First-principles data

formula & space group & system & functional & remark & Ti-N bond length (most elongated bond of this type) under a tensile strain of 32.5% [Å] & Ti-N bond length (most elongated bond of this type) under a tensile strain of 35% [Å] & Ti-N bond length (most elongated bond of this type) under a tensile strain of 37.5% [Å] & Ti-N bond length (most elongated bond of this type) under a tensile strain of 40% [Å] & Ti-N bond length (most elongated bond of this type) under a tensile strain of 42.5% [Å] & Ti-N bond length (most elongated bond of this type) under a tensile strain of 45% [Å] \\
\hline
TiN & Fm$\bar{3}$m & under uniaxial tension along [111], all other stress components relaxed & r2SCAN & past the first instability in r2SCAN & 2.320 & 2.342 & 2.363 & 2.384 & 2.405 & 2.425 \\